Calculated properties

formula & system & method & remark & upper cutoff frequency for 50% of the cumulative phonon thermal conductivity [THz] & phonon mean free path at 50% cumulative thermal conductivity [nm] \\
\hline
alpha-aluminium oxide & Fe incorporated on the Al sublattice (Fe(Al)), RTA at 300 K, q = +1, S = 2/2, n_def = 1×10²⁰ cm⁻³, without phonon–carrier scattering & HSE06 (partly with r2SCAN force constants) + T-matrix and Boltzmann transport & the same calculation in r2SCAN missed its lab check on dopants that give free carriers; the defect's scattering is probably a little low; leaves out scattering by the defect's spin or reorientation; the change in the bonds probably reaches beyond the atoms calculated & 4.5 & 53 \\